Computed values

Within DFT-LDA, the (101̄0) surface plane of scandium zirconium oxide (Sc₂ZrO) (space group P6₃/mmc) (8.2 Å film) is found to have an electronic DOS in a window of about ±0.2 eV centered on the Fermi energy of 1.172 states/eV per atom.
The Cr_{In} defect in IGZO (space group R3m) (1 in 4) was studied in HSE06 hybrid DFT, where its substitutional energy equals -1.43 eV.
Cl substituting for Te (6-fold site) in GeAs2Te4 (space group R-3m) (1 in 16) was studied in r2SCAN+rVV10, where its a equals 4.095 Å, its unit-cell parameter c equals 40.28 Å, its mean distance between the dopant and its 6 nearest neighbours equals 3.013 Å and its ΔV/V (per-atom volumes) equals 0.359 %.
Within r2SCAN meta-GGA, the V_{Hf}× defect (site 1 of 2) in hafnium tantalum niobium carbide (Hf₃Ta₂NbC₆) (space group P1̄) (24-atom cell, from the pure elements) is found to have a ΔE_f of 6.61 eV.
Within mBEEF, Sn substituting for Pt in Pt (space group Fm-3m) (1 in 27) is found to have an electronic DOS in a window of about ±0.4 eV centered on the Fermi energy of 1.241 states/eV per atom.
The (100) surface of Cu2O (space group Cmcm) (3.7 Å film) was studied in GGA-PBEsol, where its surface formation energy equals 0.61 J m⁻².
The (101) surface plane of Sc₂RuZn₂ intermetallic (space group I4/mmm) (9.4 Å film) was studied in HSE12s, where its work function Φ equals 3.28 eV.
Within HSE06 hybrid DFT, TiCrAl₆ intermetallic (space group P4/mmm) is found to have an electronic DOS in a window of about ±0.4 eV centered on the Fermi energy of 0.277 states/eV per atom, a spin polarization ratio near the Fermi energy of -33.09 % and a maximum local spin moment of 3.273 μ_B.